Formula	Space group	Case	Functional	Remark	Mean lattice thermal conductivity in HSE06 at 300 K [W/(m K)]	Lattice thermal conductivity in its worst direction at 300 K by the Boltzmann equation in HSE06 [W/(m K)]	Ratio of the best direction's lattice thermal conductivity to the worst's at 300 K by the Boltzmann equation in HSE06
LiNiO2	C2/m	temperature: 300	Boltzmann equation in the hybrid HSE06	without scattering by spins	14.1	5.28	4.71